compound & system & functional & remark & thermochemical threshold energy at 0 K [eV] \\
\hline
the gas-phase dissociative electron attachment e⁻ + SeCl(SH) → Se(SH)⁻ + Cl & - & PBE0-D3(BJ)//ωB97X-D3(BJ) & not checked against measurements & 0.56 \\
the gas-phase dissociative ionization e⁻ + SbEtCl2 → SbCl2⁺ + C2H5 + 2 e⁻ & - & CCSD(T)//ωB97X-D3(BJ) & not checked against measurements & 10.70 \\
the gas-phase dissociative ionization e⁻ + HfMeCl2 → HfMeCl⁺ + Cl + 2 e⁻ & - & r2SCAN-D4//ωB97X-D3(BJ) & not checked against measurements & 12.23 \\
gas-phase electron-impact dissociative ionization e + AlH$_{3}$(NH$_{3}$) → AlH$_{3}$⁺ + NH$_{3}$ + 2e & - & CCSD(T)//ωB97X-D3(BJ) & not checked against measurements & 11.59 \\
dissociative attachment process e + H$_{3}$PO$_{3}$ → H⁻ + HOPHO$_{2}$ in the gas phase & parent molecule: phosphonic acid & CCSD(T)//ωB97X-D3(BJ) & not checked against measurements & 4.24 \\
the gas-phase dissociative electron attachment e⁻ + GaMe2(NEtMe) → GaMe(NEtMe) + CH3⁻ & - & ωB97M-V//ωB97X-D3(BJ) & not checked against measurements & 3.25 \\
dissociative attachment process e + Ni(O)H → H⁻ + NiO in the gas phase & - & r2SCAN-D4//ωB97X-D3(BJ) & not checked against measurements; a ground state's spin is unsure & 1.37 \\
gas-phase dissociative electron attachment e⁻ + GaH2Me → GaHMe + H⁻ & - & B2GP-PLYP-D3(BJ)//ωB97X-D3(BJ) & not checked against measurements & 2.85 \\
OH⁻ + GeCl$_{2}$(OH) fragmentation channel in DEA to gaseous GeCl$_{2}$(OH)$_{2}$ & - & CCSD(T)//ωB97X-D3(BJ) & not checked against measurements & 2.60 \\
dissociative attachment process e + BrF$_{2}$ → F⁻ + BrF in the gas phase & - & ωB97M-V//ωB97X-D3(BJ) & not checked against measurements & -2.07 \\
gas-phase dissociative ionization e⁻ + MoCl4(NCMe) → MoCl3(NCMe)⁺ + Cl + 2 e⁻ & NCMe: acetonitrile & ωB97M-V//ωB97X-D3(BJ) & not checked against measurements & 10.39 \\
formation of the CHFI⁺/I⁻ ion pair in electron collisions with free CHFI$_{2}$ molecules & - & B2GP-PLYP-D3(BJ)//ωB97X-D3(BJ) & not checked against measurements & 7.21 \\
gas-phase electron-impact dissociative ionization e + ZnH(NH$_{2}$) → ZnH⁺ + NH$_{2}$ + 2e & - & CCSD(T)//ωB97X-D3(BJ) & not checked against measurements & 11.55 \\
gas-phase dissociative ionization e⁻ + SnMe2(OMe) → SnMe2⁺ + OCH3 + 2 e⁻ & - & B2GP-PLYP-D3(BJ)//ωB97X-D3(BJ) & not checked against measurements & 9.90 \\
the gas-phase dissociative electron attachment e⁻ + TiH2Cl → TiH2 + Cl⁻ & - & CCSD(T)//ωB97X-D3(BJ) & not checked against measurements & 1.32 \\
gas-phase dissociative electron attachment e⁻ + Al(vinyl)Cl → AlCl⁻ + C2H3 & - & CCSD(T)//ωB97X-D3(BJ) & not checked against measurements & 1.62 \\